First-principles data

Calculations on TiRuRhZn [P4mm, No. 99] with r²SCAN+SOC yield a density of states N(E) averaged over approximately EF ± 0.2 eV of 0.490 states/eV per atom and a mean Fermi velocity ⟨vF⟩ of 4.175 10⁵ m/s.
With HSE06, we obtain for a (110) film of Mg4AgIn5 (about 9 Å thick) (remark: doubtful) a density of states N(E) averaged over approximately EF ± 0.2 eV of 0.434 states/eV per atom.
Calculations on Fe4IrAl5 (1 1 0) [P4/mmm, No. 123] (4.1 Å thick film) with r2SCAN yield a density of states N(E) averaged over approximately EF ± 0.2 eV of 0.372 states/eV per atom, a degree of spin polarisation around EF of -3.67 % and a maximum spin magnetic moment on a single atom of 2.837 μ_B.
With HSE06, we obtain for V5Mo3 (1 1 0) [P4/mmm, No. 123] (4.3 Å thick film) a density of states N(E) averaged over approximately EF ± 0.2 eV of 1.028 states/eV per atom.
With r²SCAN+rVV10, we obtain for a nanosheet of Hf2TaSe6 [R-3, No. 148] (1 monolayer) (remark: doubtful) a density of states N(E) averaged over approximately EF ± 0.2 eV of 0.424 states/eV per atom.
With MVS, we obtain for Ca2RhAl [R3m] a density of states N(E) averaged over approximately EF ± 0.2 eV of 0.612 states/eV per atom.
Calculations on PdAgZn2 [Fm-3m, No. 225] with r2SCAN yield a density of states N(E) averaged over approximately EF ± 0.2 eV of 0.290 states/eV per atom and a mean Fermi velocity ⟨vF⟩ of 12.25 10⁵ m/s.
With v2-sregTM, we obtain for RuPt5 (1 1 0) [P4/mmm, No. 123] (7.7 Å thick film) a density of states N(E) averaged over approximately EF ± 0.2 eV of 1.373 states/eV per atom.
With r²SCAN+rVV10, we obtain for ScNb2B4 [Immm, No. 71] a density of states N(E) averaged over approximately EF ± 0.2 eV of 0.223 states/eV per atom.
With LDA, we obtain for SrScPd2Al [I-4m2, No. 119] a density of states N(E) averaged over approximately EF ± 0.2 eV of 0.692 states/eV per atom.
With BEEF-vdW, we obtain for rock-salt scandium monoselenide (1 1 0) [Fm-3m, No. 225] (15.3 Å thick film) a density of states N(E) averaged over approximately EF ± 0.2 eV of 0.747 states/eV per atom.
With r²SCAN+rVV10, we obtain for MgIrGe (1 0 0) [P4/nmm, No. 129] (12.2 Å thick film) a density of states N(E) averaged over approximately EF ± 0.2 eV of 0.463 states/eV per atom.